With DFT-r2SCAN, we obtain for Ru2NbCa (P4/mmm) a volume of 17.6 Å³ per atom.
With r2SCAN+U, we obtain for MnCeO4 (I-4m2) a net magnetic moment of 0.50 μB per atom.